First-principles data

ScTi6W in P-6m2, no. 187 / DFT-PBEsol / heat of formation 0.11 eV per atom